The initial uptake of (1-ethyl-1,4-cyclohexadiene)(ethylbenzene)ruthenium after the inhibitor butanethiol (100 Pa; a layer with a one-molecule gap in each cell wherever it stays) on uncovered TiN(100) compared with amorphous SiO$_2$ having an OH density of 4.1 nm⁻² (precursor at 10 Pa) was studied in transition-state theory on rev-vdW-DF2//r2SCAN+rVV10 (no better than guessing on published processes) (remark: this method missed its lab check on sticking probabilities; first steps on ideal surfaces, not a film's selectivity; one patch of a glass that a learned potential made; the limits are for a further step that takes 1 s or no time; the reference surface relaxed to a lower form; the slab has a lower form; this approach missed its lab check on selectivity; uptake on SiO2 is rough; uptake on TiN(100) may be too low), where its lower limit of lg(r_TiN(100)/r_SiO$_2$) at 150 °C equals -54.0, its lower limit of lg(r_TiN(100)/r_SiO$_2$) at 250 °C equals -43.7, its lower limit of lg(r_TiN(100)/r_SiO$_2$) at 350 °C equals -36.5, its upper bound of the log10 uptake-rate ratio of TiN(100) to SiO$_2$ at 150 °C equals -47.9, its upper bound of the log10 uptake-rate ratio of TiN(100) to SiO$_2$ at 250 °C equals -35.9 and its upper bound of the log10 uptake-rate ratio of TiN(100) to SiO$_2$ at 350 °C equals -29.3.